Calculated properties

amorphous Ga2O3, Ga atom (bonded to 4 O at 1.79 to 1.87 Å), defect-free, quenched sample 5
functional: HSE06 on r2SCAN geometries
remark: such values missed their lab check; a learned potential made the glass; the sign means little, as η is near 1
C_Q (e²qQ/h) of ⁷¹Ga: -15.9 MHz

the aqueous cleavage of the Si-Si bond of SiH2-Si on an edge of a ten-atom cage cut from silicon and capped with H, as on a (100) face (a cluster model of silicon) by OH⁻ with N(CH3)4⁺, 3 further explicit waters, etchant at 1 mol/L, its parts already together, associative path
functional: r2SCAN-D4/SMD//B3LYP-D4
remark: this method missed its lab check
Gibbs free energy of the reactant complex relative to the separated reactants at 25 °C: 27.8 kJ mol⁻¹
free energy of the Si–O bond-forming transition state TS1 relative to the isolated reactants at 25 °C: 43.1 kJ mol⁻¹
free energy of intermediate 1 (adduct) at 25 °C with respect to the separated reactants: 19.5 kJ mol⁻¹
Gibbs free energy of the second intermediate (bond cleaved, new group on the central atom) relative to the separated reactants at 25 °C: 11.3 kJ mol⁻¹
Gibbs free energy of TS3 (H transfer) relative to the separated reactants at 25 °C: 15.6 kJ mol⁻¹
ΔG of the product complex vs. separated reactants (25 °C): -48.4 kJ mol⁻¹

wet chemical oxidation of the Si-Ge bond in SiGe (cluster model SiH(GeH$_{3}$)$_{2}$-GeH$_{3}$) by ClO⁻ in water, with 3 extra water molecules treated explicitly, 1 mol L⁻¹ etchant, oxidation via a multistep mechanism
functional: ωB97M-V/C-PCM//B3LYP-D4
remark: this method missed its lab check; only the oxidant's O transfer was searched, and its Cl transfer may be much faster; ωB97M-V's barriers for Ge and SiGe are far above those from measured etch rates
Gibbs energy of activation at 25 °C taken as the largest increase from the reactants or any preceding minimum: 58.8 kJ mol⁻¹
log10 of the per-bond transition state theory rate in s⁻¹ at 25 °C in 1 M etchant: 2.5

α-quartz silica (No. 154), Ge–Cu complex (Ge$_{Si}$–Cu$_{i}$), charge state +1
functional: r2SCAN meta-GGA
remark: such values missed their lab check
initial-state Si 2p ΔBE referenced to the defect-free host (1 atom, distance to defect center 4.0 Å, algebraic minimum over 2 nonequivalent sites at that distance): 0.71 eV
Si 2p BE(defective) − BE(pristine), initial state only, single atom, higher-valued of 2 kinds of site at 4.0 Å from the defect centre: 1.18 eV

the gas-phase ligand exchange WHF5 + SiH4 → WH2F4 + SiH3F
functional: ωB97X-D3(BJ)
W–H internuclear separation for the new bond in the first-listed product: 1.67 angstrom
Mayer bond order of the new W-H bond in the first product: 0.94
partial atomic charge (Hirshfeld) on W in product 1: 0.83 e
new Si–F bond length in the second product: 1.61 angstrom
Mayer's bond order for the new silicon-fluorine bond in the second-listed product: 1.06
Hirshfeld charge on Si in the second product: 0.43 e

Zn on Hf's site near the interface of amorphous HfO2 on amorphous InGaZn4O7, 5.9 Å into the amorphous HfO2 from interface 1, at a site bonded to 6 O
functional: HISS
remark: one site in one model; a metastable level in HSE06; the same calculation in HSE06 missed its lab check
trap energy E$_{T}$ − E$_{V}$ for the -1/-2 transition, with respect to the a-InGaZn$_{4}$O$_{7}$ valence band: 1.79 eV

reaction Ir(MeCp)(cod)* → Ir(cod)* + (MeCp)* on Ir(111) precovered with 5.6 CO per nm², 1.61 nm² cell, cod: 1,5-cyclooctadiene
functional: RPBE//rev-vdW-DF2
remark: DFT didn't follow the whole path; the clean surface's value is doubtful
transition-state destabilisation relative to the clean surface, both energies referenced to the gas (positive = less stable): 1.14 eV

(111) facet of CaF$_{2}$, reaction Ca* + 2 F* + 2 C2H6(g) → Ca vacancy + Ca(C2H5)2(g) + 2 HF(g) at a top Ca atom (originally bonded to 7 F), lateral cell area of 1.52 nm²
functional: HSE06-D3(BJ)//r2SCAN+rVV10
remark: r2SCAN+rVV10 missed its lab check on which materials etch
total reaction energy per atom removed: 12.09 eV

elementary step Rh(cyclo[CCHCHCHCH])(ads) → Rh(ads) + cyclo[CCHCHCHCH](ads) on the Rh(100) surface
functional: harmonic transition-state theory on r2SCAN+rVV10//rev-vdW-DF2
remark: the same calculation in rev-vdW-DF2 missed its lab check on barriers; the saddle has no imaginary mode on a rigid slab
log10 of the backward rate constant in site⁻¹ s⁻¹ at 300 °C and unit coverages: 12.0

Al(CH$_{3}$CH(CH$_{2}$)CH$_{3}$)2(Me-amd)* → Al(CH$_{3}$CH(CH$_{2}$)CH$_{3}$)(Me-amd)* + CH$_{3}$CH(CH$_{2}$)CH$_{3}$* on the Al/Ru-terminated RuAl(110) surface, Me-amd: N,N'-dimethylacetamidinate
functional: harmonic transition-state theory on r2SCAN+rVV10//rev-vdW-DF2
remark: the same calculation in rev-vdW-DF2 missed its lab check on barriers; the slab's lower magnetic state isn't used
lg(k$_{fwd}$/s⁻¹) at 200 °C: 6.6
lg(k$_{fwd}$/s⁻¹) at 300 °C: 7.6
lg(k$_{fwd}$/s⁻¹) at 400 °C: 8.3
log10 of the backward rate constant in site⁻¹ s⁻¹ at 300 °C and unit coverages: 1.4
log10 of the reaction probability per incident gas molecule at 300 °C: 0.0

gaseous AsMe2(NHtBu), name: (tert-butylamino)dimethylarsine
functional: PBE0-D3(BJ)//ωB97X-D3(BJ)
remark: not checked against measurements
ionization energy without geometry relaxation: 8.12 eV
adiabatic ionization energy (AIE): 7.25 eV

a shorted capacitor of wurtzite Ga0.67Sc0.33N (0001) between Ir(111) electrodes, 8 cation planes thick, ordered alloy with zigzag chains of the rarer cation, fcc Ir strained to fit the film, abrupt single-domain model
functional: LDA on r2SCAN+rVV10 geometries
remark: the same calculation in HSE06 missed its lab check
Schottky barrier for electrons Φ$_{Bn}$ (P away from the contact): 1.54 eV
electron Schottky barrier height with polarization pointing toward the interface: 2.00 eV
E$_{F}$ − E$_{V}$ at the interface that the polarisation points away from: 1.56 eV
Schottky barrier for holes Φ$_{Bp}$ (P toward the contact): 1.11 eV

HZO (No. 7), Sc–Ta complex (Sc$_{Hf}$–Ta$_{Hf}$), polar orthorhombic phase, Hf and Zr in alternate (001) planes, charge +1, spin 1/2, about C1 symmetry, nucleus: O with 2 Hf at 2.04 to 2.22 Å and 1 Zr at 2.15 Å, 2.56 Å from the atom with the most spin
functional: r2SCAN on HSE06 geometries
remark: in a test radical the isotropic part was over 25% off the all-electron value
isotropic part of the ¹⁷O hyperfine tensor: -22.3 MHz
electron–nuclear dipolar coupling constant T for ¹⁷O (A∥ = A$_{iso}$ + 2T): -21.0 MHz

unsupported (111) nanosheet comprising 6 cationic layers of orthorhombic Pca21-ZrO$_{2}$, polar axis c, with 1 × (OH⁻ added on the positive face and H⁺ added on the negative face), doped with 1 Si for Zr per 46 Å² cell, dopants in the outermost cation layer at the polarization's negative face
functional: r2SCAN on r2SCAN+rVV10 geometries
remark: the same calculation in r2SCAN+rVV10 missed its lab check; includes a lasting rearrangement of the host
dopant segregation energy referenced to the film's central layers (negative when segregation is favoured): -1.352 eV per Si

Si(100)-(2×1):H,NH$_{2}$ (one of each per dimer, NH$_{2}$ at the same end of every dimer in a row), band of the bend of NH bonded to Hf and Si (mixed with the N-C stretch of CH3 bonded to N; 2 modes per cell) at the reacting site after the step N-H* + Hf(NEtMe)4 → N-Hf(NEtMe)3* + HNEtMe, lateral cell size 1.2 nm²
functional: DFT (PBEsol)
remark: not checked against measurements; the product may have lower forms; rough, from few k-points
total in-plane IR intensity per cell (both components added): 340 km/mol

layered hexagonal (held flat) GaN with Gd on 33.3% of the cation sites, clamped to the wurtzite phase's (0001) plane at -1% biaxial strain, one quasi-random Ga32Gd16N48 cell
functional: r2SCAN+rVV10
remark: not checked against measurements
relative energy (wurtzite film = 0): 388.8 meV per formula unit